At the PBE level, GdTiSi2 (space group Pmn21) shows a bulk modulus K of 106 GPa.

According to r2SCAN+U, the iron titanium oxide FeTiO$_{4}$ (space group I4$_{1}$md) has a bulk modulus K of 194 GPa.

At the r2SCAN level, the lithium aluminum oxide LiAlO$_{2}$ (space group C2/m) shows a bulk modulus K of 178 GPa.

At the r2SCAN+rVV10 level, LiHo(CN$_{2}$)$_{2}$ (space group Pbcn) shows a bulk modulus K of 53 GPa.

At the r2SCAN level, BaMnSbF (space group P4/nmm) shows a bulk modulus K of 46 GPa.

At the r2SCAN+U level, FeTiSbO6 (space group R3) shows a bulk modulus K of 156 GPa.

At the r2SCAN+rVV10 level, barium monoferrite (BaFe2S4) (space group I4/m) shows a bulk modulus K of 35 GPa.

At the r2SCAN level, the Ti-Tc-Sn compound Ti$_{2}$TcSn (space group Fm$\bar{3}$m) shows a bulk modulus K of 160 GPa.

At the r2SCAN level, L12 HfAl$_{3}$ (space group Pm$\bar{3}$m) shows a bulk modulus K of 114 GPa.

According to r2SCAN, the osmium indium phosphide Os$_{8}$In$_{2}$P (space group P4/mmm) has a bulk modulus K of 267 GPa.

According to r2SCAN, the thallium nickel selenide TlNi$_{2}$Se$_{2}$ (space group I4/mmm) has a bulk modulus K of 48 GPa.

At the r2SCAN+rVV10 level, the cesium thallium bismuth chloride Cs$_{2}$TlBiCl$_{6}$ (space group P2$_{1}$/c) shows a bulk modulus K of 20 GPa.

At the r2SCAN+rVV10 level, delafossite LaCuO$_{2}$ (space group R$\bar{3}$m) shows a bulk modulus K of 111 GPa. In experiments on LaCuO2 (R-3m), the bulk modulus is 154 GPa (delafossite, powder, 298 K, 3rd-order Birch-Murnaghan fit, high-pressure XRD).

According to r2SCAN, the yttrium nickel boride YNi$_{4}$B (space group P6/mmm) has a bulk modulus K of 174 GPa.

At the PBE level, B2 NiBe shows a bulk modulus K of 185 GPa.

At the r2SCAN+rVV10 level, U$_{2}$O$_{3}$Cl$_{4}$ (space group C2/m) shows a bulk modulus K of 41 GPa.

According to r2SCAN, the cesium silver lanthanum fluoride Cs$_{2}$AgLaF$_{6}$ (space group Fm$\bar{3}$m) has a bulk modulus K of 41 GPa.

According to r2SCAN+rVV10, the lithium palladium telluride LiPdTe (space group P4/nmm) has a bulk modulus K of 50 GPa.

At the r2SCAN+rVV10 level, RbBiMgPdO$_{6}$ (space group P312) shows a bulk modulus K of 54 GPa.

According to r2SCAN, the scandium chromium phosphide ScCrP (space group Pnma) (ISPIN = 1) has a bulk modulus K of 146 GPa.

According to r2SCAN, the V-Ru-Rh compound VRu$_{2}$Rh (space group Cmcm) (ISPIN = 1) has a bulk modulus K of 283 GPa.

According to PBE, the La-Sc-Al compound LaSc$_{2}$Al$_{6}$ (space group I4$_{1}$/amd) has a bulk modulus K of 78 GPa.

At the r2SCAN level, Ni2Ge (space group Pnma) (no spin) shows a bulk modulus K of 185 GPa.

At the r2SCAN+rVV10 level, the protactinium bismuth antimonide PaBiSb (space group P4/nmm) shows a bulk modulus K of 85 GPa.